DFT results

At the DD-RSH-CAM level, Ag on B's site in BN (F-43m) (remark: this charge state isn't settled) shows a dNN(Ag–N) at q = +1 of 1.91 Å, a displacement of Ag from the lattice site in charge state +1 of 0.01 Å, a dNN(Ag–N) at q = 0 of 1.91 Å, a displacement of Ag from the lattice site in charge state 0 of 0.05 Å, a dNN(Ag–N) at q = -1 of 1.91 Å and a displacement of Ag from the lattice site in charge state -1 of 0.02 Å.